Na3In2(PO4)3 (C2/c): calculated and measured properties

Density: calculated: DFT (r2SCAN) 4.04 g/cm³ | expt.: 4.048 g/cm³ (monoclinic, X-ray density)